Within HSE, Ba5Bi2OSe (P4/mmm) is found to have a calculated band gap of 1.05 eV.
Within rev-vdW-DF2, TiPtTe4 (P2/m) (at 6 GPa) is found to have a volume of 24.0 Å³ per atom.